Compound, System, Theory, Remark, Core-level Si 2p binding-energy shift (relative to the mean line inside the Si without the defect) [eV]
SiO2 on (001) silicon (model 2), "Si atom (bonded to 3 Si at 2.35 to 2.39 Å; 0.0 Å from the defect's centre; 0.9 Å into the Si from the interface) at a Si dangling bond (backed by three Si, a centre of the Pb family) (charge -1; 0.9 Å into the Si from the interface) in a stack", HSE06 ΔSCF, atoms' shifts narrowly missed their lab check; one small model of the interface; the frozen core made Si's shifts 12% too large in test molecules, -1.52